Computed values

| compound | space group | case | functional | remark | result |
|---|---|---|---|---|---|
| bare anatase TiO2(101) | - | O atom (bonded to C, and to Ti of the surface; accepting an H bond from O) of intact adsorbed hexafluoroacetylacetone (enol), coverage 0.86 per nm² | HSE06 ΔSCF on r2SCAN+rVV10 geometries | its lab check passed, but had no case like this; at best metastable, as a reacted form is lower | O 1s core-level binding energy (CLBE, from the surface's pre-adsorption vacuum level, aligned to one measured peak) 536.91 eV; binding energy offset of the oxygen 1s photoemission peak from the substrate's own peak 1.26 eV |
| the first transition state in the aqueous cleavage of the Si-P bond of SiH2(OH)-PH2 (a cluster model of phosphorus-doped silicon) by water (helped by NH3) | - | 3 further explicit waters, etchant at 1 mol/L, associative path; at this point: Si-O forms and H transfer | B3LYP-D4/C-PCM | - | distance between the central Si and the leaving P 2.287 angstrom; imaginary frequency magnitude 652 cm-1; silicon–oxygen separation along the forming bond 1.998 angstrom; angle θ between the incipient bond and the bond to the leaving group (LG) 88 ° |
| fluorinated monoclinic HfO₂ (001) bearing 7.6 bridge-bonded F/nm², then modified by 0.9/nm² substitutions of 2 F for an O | - | recoil ejection of HfF4 from the surface, kick along the outward normal to the group HfF4 as a whole with ligands that it shared with its neighbours, which has 3 Hf-O and 3 F-Hf bonds to the surface and whose Hf lies 1.70 Å below the highest atom, 1.06 nm² cell at 0 K, one trajectory after a recoil of 12.74 eV | r2SCAN molecular dynamics | may be off, as the trajectory didn't conserve energy well | restoring force on HfF₄ at 193.33 fs 0.41 eV/Å; restoring force on HfF₄ at 234.68 fs 0.03 eV/Å |
| monoclinic zirconia | P2₁/c, monoclinic | substitutional C impurity at the Zr site (C_Zr), neutral, C relaxed off the site, like an interstitial beside a vacancy | HSE06 hybrid DFT | - | C–O distance for the 2 nearest O atoms among the neighbors of C and of its initial site 1.27 angstrom; C–O stretching force constant for the 2 nearest O atoms among the neighbors of C and of its initial site 40.0 eV/Å² |
| hexafluoroacetylacetone (enol) adsorbed on fluorinated bixbyite Y2O3(111), with 3.1 bridging F per nm² | - | coverage 0.52 per nm², reacted: split into C5HO2F6 (on Y) and H (on O), 1 O-H bond opened | RPBE-D3//r2SCAN+rVV10 | not checked against measurements; other products may be lower | reaction energy for chemisorption from the gas, with reaction at the surface (negative = exothermic) -2.31 eV |
| amorphous GaZnO_x (Ga/Zn = 2/1) | - | O atom (bonded to 3 Ga; 2.68 Å from the defect) at interstitial H (charge -1; as a hydroxyl; nearest metals Ga at 2.5 Å, Zn at 2.5 Å, Ga at 2.5 Å, Ga at 2.7 Å and Ga at 2.8 Å) | LAK on r2SCAN geometries | such values missed their lab check; a learned potential made the glass; metals trap two of the electrons | oxygen-17 quadrupolar coupling C_Q 5.51 MHz |
| fluorinated β-Ga₂O₃(010) with 11.6 F/nm² | - | ligand transfer F* + AlCl(CH3)2 → Cl* + AlF(CH3)2, which hands Cl to a top Ga atom (originally bonded to 3 F and 2 O), 1.37 nm² cell | r2SCAN+rVV10 | this method missed its lab check on barriers; a higher saddle may lie on the way; a lower path may exist; the surface is metastable, as it has a lower form | activation barrier relative to the adsorbed state 0.44 eV; E_TS relative to the separated reactants -1.97 eV; transition-state energy relative to the adsorbed products 0.30 eV |
| hydroxylated (101) face of α-cristobalite SiO₂ with 4.9 OH nm⁻² present as single silanols | - | band of the O-H stretch of weakly hydrogen-bonded OH bonded to Hf and Si (one mode per cell) at the reacting site after the step Ge-O-H* + Hf(NMe2)4 → Ge-O-Hf(NMe2)3* + HNMe2 (earlier: GeCl4 binds at O-H and loses Cl as HCl, then H2O replaces the grafted group's Cl with OH, releasing HCl (three times)), 1.6 nm² cell | rev-vdW-DF2 | such values missed their lab check in r2SCAN+rVV10; the product may have lower forms | harmonic vibrational wavenumber ν̃ 3516 cm-1 |